crystal & space group & case & theory & remark & result & experimental value \\
\hline
La2AlSi & Pmc21, no. 26 & Pb at the Si position (PbSi), on 1 of 8 sublattice sites & GGA-PBEsol & - & DOS near E_F (about ±0.4 eV) 0.919 states/eV per atom & - \\
Cu3AgHg2Si2Se4Te4 & C2 & - & HSE06 & - & median of the energy distribution of optical transitions 4.163 eV & - \\
suredaite (PbSnS3) & - & (010) facet, slab thickness = 3.9 Å & GGA-PBEsol & - & ionisation energy 6.1 eV & - \\
Ga6Al2NP7 & Pm & neutral Ga vacancy (site 2 of 6), 32-atom cell, from the pure elements & GGA-PBEsol & doubtful & defect formation enthalpy ΔH_f 4.2 eV & - \\
HfSn3O8 & P2, no. 3 & N at the O position (NO) (site 4 of 4), on 1 of 16 sublattice sites & LDA & doubtful: it includes the strain energy of another functional's geometry & substitutional energy 4.3 eV & - \\
Sc5Ir4Pd & P4/mmm, no. 123 & (110) facet, slab thickness = 6.7 Å & r²SCAN & - & calculated band-gap energy 0.0 eV & - \\
ZrTaN3 & Pnma, no. 62 & (100) facet, slab thickness = 5.7 Å & HSE06 & - & ionisation energy 6.2 eV & - \\
VNiGe & Pnma, no. 62 & - & LDA (VWN) & - & DOS near E_F (about ±0.4 eV) 0.823 states/eV per atom & - \\
PbZnTe2 & R3m, no. 160 & ultrathin sheet, 3-layer stack & HSE06+D3 & - & calculated band-gap energy 1.4 eV & - \\
WMo3Ru12 & P-6m2 & - & GGA-PBEsol & - & DOS near E_F (about ±0.4 eV) 0.978 states/eV per atom & - \\
Ra2ScSbO6 & Fm-3m, no. 225 & - & PET-MAD-S 1.6 (machine-learned potential) & - & longitudinal wave speed c_L in a polycrystal 5.514 km s⁻¹; transverse elastic wave velocity in the polycrystal 3.325 km s⁻¹; Debye temperature (elastic) 447.4 K & - \\
Fe4Ni3 & R3m, no. 160 & - & EAM (force field) & - & mean atomic volume 11 Å³/atom & - \\
In3Al5PAs7 & Cm, no. 8 & Si at the Al position (SiAl) (site 2 of 5), on 1 of 15 sublattice sites & GGA-PBEsol & - & calculated electronic gap between occupied and empty levels 0.000 eV & - \\
Y5HfP6 & C2/m, no. 12 & As at the P position (AsP) (site 1 of 2), on 1 of 18 sublattice sites & HSE06 & doubtful: it includes the strain energy of another functional's geometry & substitutional energy 0.2 eV & - \\
ordered K1.5Na1.5Bi & P3m1, no. 156 & Cs at the K position (CsK) (next to 4 Bi, 1 K and 6 Na), on 1 of 12 sublattice sites & revPBE0+SOC & doubtful: the k-mesh, or the interpolation on it, may be too coarse & calculated largest spacing between adjacent energy levels near the Fermi level 0.339 eV; calculated electronic gap between occupied and empty levels 0.339 eV & - \\
Yb2Pd2In & P4/mbm, no. 127 & - & r2SCAN+SOC & doubtful: the average over energy may be far from the value at the Fermi level itself, and can even change the other way & DOS near E_F (about ±0.4 eV) 3.923 states/eV per atom & - \\
NiCu2Zn3 & P4/mmm & (110) surface, 3.7 Å film & GGA-PBEsol & - & WF 4.4 eV & - \\
FeCoPt2 & Cm, no. 8 & - & r²SCAN & doubtful: it includes the strain energy of another functional's geometry & ΔH_f -0.2 eV atom⁻¹ & - \\
Tl2ReCl2Br4 & C2/m, no. 12 & (110) facet, slab thickness = 11.5 Å & GGA-PBEsol & not the ground state & ionisation energy 5.5 eV & - \\
HfPt2S2Se4 & P3m1, no. 156 & Cl at the S position (ClS) (next to 3 Hf), on 1 of 8 sublattice sites & HSE06+D3(BJ) & - & calculated largest spacing between adjacent energy levels near the Fermi level 0.431 eV; calculated electronic gap between occupied and empty levels 0.000 eV & - \\
RhCo2 & P4/nmm, no. 129 & (100) facet, slab thickness = 10.3 Å & r²SCAN & - & net magnetization 1.5 μB/atom & - \\
VWIrRh5 & Amm2, no. 38 & - & HSE06 & - & K_0 325 GPa & - \\
Cu2GeSTeSe & P1, no. 1 & - & PET-OMat-S (machine-learned potential) & - & mean atomic volume 23 Å³/atom & - \\
MnSbTe & P21/c, no. 14 & (001) facet, slab thickness = 5.9 Å & PBEsol+SOC & - & γ_surf 0.5 J m⁻² & - \\
K2TlBr3 & Immm, no. 71 & (001) facet, slab thickness = 13.9 Å & GGA-PBEsol & - & ionisation energy 4.8 eV & - \\
Ir2O2F3 & - & (001) surface slab, around 11 Å in thickness, indices relative to the ordered structure's axes, outermost F exchanged for Cl & LDA & - & calculated band-gap energy 0.0 eV & - \\
Co6GaAl5 & Cmmm, no. 65 & neutral Ga antisite on the Al site (GaAl) (site 3 of 3), simulation box of 36 atoms & GGA-PBEsol & doubtful: the average over energy may be far from the value at the Fermi level itself, and can even change the other way & DOS near E_F (about ±0.4 eV) 0.528 states/eV per atom & - \\
ZnTeO3 & Pnma, no. 62 & - & r2SCAN+rVV10 & - & ΔH_f -1.3 eV atom⁻¹ & ZnTeO3 (Pbca): formation enthalpy -717.4 kJ/mol, or -1.487 eV/atom (crystalline) \\
Si3As4 & P-43m, no. 215 & P at the As position (PAs), on 1 of 16 sublattice sites & GGA-PBEsol & - & substitutional energy -0.2 eV & - \\
Zr2N2O & I4/mmm, no. 139 & - & GGA-PBEsol & - & K_0 157 GPa & - \\
ordered Sn0.5Ge0.5Se2 & C2/c, no. 15 & ultrathin sheet, 2-layer stack & MACE-MPA-0+D3(BJ) (machine-learned potential) & - & cleavage energy 0.4 J m⁻² & - \\
W4Al3InO16 & P-1, no. 2 & - & GGA-PBEsol & - & ΔH_f -2.3 eV atom⁻¹ & - \\